First-principles data

RPBE//rev-vdW-DF2 run on Cp adsorbed on Ir(111) precovered with 3.9 N per nm², 1.03 nm² cell (remark: the same calculation in rev-vdW-DF2 missed its lab check on clean surfaces) finished: formation energy relative to CH4(g) and H2(g) = 6.16 eV, shift in adsorption energy vs. the clean surface (positive if weaker) = 0.54 eV
r²SCAN+rVV10//rev-vdW-DF2 run on CH2 on MeCp-covered Rh(111) (MeCp coverage 1.9 nm⁻²), 1.57 nm² cell (remark: the same calculation in rev-vdW-DF2 missed its lab check on clean surfaces; the slab's lower magnetic state isn't used) finished: formation energy relative to CH4(g) and H2(g) = 0.75 eV